Calculated properties

Compound, Symmetry, System, Theory, Remark, ω_max(Γ) [cm^-1]
BaPdCuGa, No. 160, "under biaxial strain of +3% in the (0001) plane, other dimensions fixed", PET-OMAD-S (machine-learned potential), without LO-TO splitting, 170
Rb2GaScO4, P2/m, on the lattice of K2GaScO4, r2SCAN+D3(BJ), without LO-TO splitting, 604